Crystal	System	Theory	Energy of substitution [eV]
A15 triniobium germanide	Au$_{Ge}$ defect, 1/8 substitution	PBEsol	0.78